[ωB97X-D3(BJ)] gaseous MoCp2F2⁻, quartet, rearranged, anion of: bis(cyclopentadienyl)difluoromolybdenum: shortest Mo-C distance = 2.310 Å, shortest Mo-F distance = 1.982 Å
[ωB97X-D3(BJ)] gaseous MoCpBr, name: bromo(cyclopentadienyl)molybdenum: shortest Mo-C distance (center to ligand) = 2.156 Å, longest Mo-C distance (center to ligand) = 2.297 Å, Mo-Br distance = 2.437 Å, Br-Mo-Cp angle = 174 degrees